At the ωB97M-V//r²SCAN+rVV10 level, the etch step (*O)2Si(OH)2 + HF(g) + NH3(g) → (*O)SiF(OH)2 + *OH + NH3(g) (HF breaking the Si-O back bond, with NH3 as the proton's relay) on amorphous SiO2 surface bearing 4.1 OH per square nanometre (initial d(Si–O) = 1.60, 1.63, 1.64, 1.64 Å at one Si site, 1.45 nm² supercell) (remark: not checked against measurements; one patch of a glass that a learned potential made; one site of one small amorphous model; the surface is metastable, as it has a lower form) shows a reaction energy from the separated reactants to the separated products of -0.53 eV, a reaction energy from the separated reactants to the separated products, at the best site found of -0.76 eV and a reaction energy before product desorption, relative to the separated reactants of -1.20 eV.

According to rev-vdW-DF2, the reaction C2H2* → 2 CH* on Al/Co-terminated CoAl(110) precovered with 7.7 Al(CH3) per nm² (surface cell area 0.91 nm²) (remark: not checked against measurements) has a ΔE_rxn (species adsorbed separately) of 0.46 eV.

At the r²SCAN+rVV10 level, the reaction Ga-O + H2 → Ga-H + H-O of one molecule with one Ga-O bond in amorphous-phase Ga2O3 (single reaction site chosen for low E_TS and low E_product, 1.78 Å bond, first shell of attacked Ga: 4 O, of leaving O: 2 Ga, θ(Ga–O–Ga) = 140°) (remark: this method missed its lab check on reaction energies; a learned potential made the glass; other bonds change too; the search is unsure in glasses with a metal; reducing the cations instead may be far more favourable; the attacked bond doesn't fully break) shows a net reaction energy E_rxn (reference: molecule in vacuum and empty glass matrix, negative values favorable) of -0.66 eV.

At the ωB97M-V//r²SCAN+rVV10 level, the reaction PH2* + H* → PH* + H2(g) (elimination from an adsorbed fragment; the group's H leaves with the other site's H, and its P atom bonds to that site) at two bonded surface atoms (In-PH2 and As-H) on otherwise unpassivated InAs(110) surface (1.57 nm² surface cell) (remark: not checked against measurements; the surface rearranged as it relaxed) shows a reaction energy to the separated products of 0.94 eV, a ΔE_r to the adsorbed product state, prior to desorption of 0.83 eV and an E_des of the gaseous product of 0.11 eV.